Simulation summary

Calculations on MnNaRb$_{2}$F$_{6}$ (I4/mmm) with r2SCAN+U yield a formation energy of -3.02 eV atom⁻¹.